| Compound | Space group | Theory | Remark | ΔHf [eV/atom] |
|---|---|---|---|---|
| trigonal Ti₃TaMg₂C₂ | P3m1 | GGA-PBEsol | - | -0.48 |
| orthorhombic Ti₂CuAl | Pmmm | PET-OMat-S (machine-learned potential) | - | -0.23 |
| trigonal Pb₄Zn₂Se₅Te | P3̄m1 | LDA | - | -0.42 |
| As2O2Se | I4/mmm | HSE06 | doubtful: it includes the strain energy of another functional's geometry | -0.36 |
| monoclinic Mg₂ZnHg₉S₆Te₆ | Cm | r²SCAN | - | -0.38 |
| InBi2Te4 | Pbam | MACE-MPA-0 (machine-learned potential) | doubtful: it relaxed to a cell whose proportions differ from the given one's by over 8% | -0.20 |
| 1T-palladium diselenide | P3̄m1 | PET-OMAD-S (machine-learned potential) | - | -0.33 |
| monoclinic C₆H₉AlF₃NO | P2₁/c | optPBE-vdW | - | -0.86 |
| Si4CN3 | Cmmm | r²SCAN | doubtful | 0.40 |
| monoclinic PbSn₅Se₆ | C2/m | r²SCAN | - | -0.45 |
| PtCoNi2Al4 | Amm2 | GGA-PBEsol | - | -0.73 |
| ZrTiSi | Pnma | vdW-DF-cx | doubtful: it includes the strain energy of another functional's geometry | -0.80 |
| orthorhombic SrAgAs | Immm | HSE06 | - | -0.73 |
| CuAg4 | Immm | HSE06 | - | 0.05 |
| cubic SrZnYTaO₆ | F4̄3m | GGA-PBEsol | - | -2.66 |
| cubic AgAuSn | F4̄3m | RPA@r2SCAN | - | -0.01 |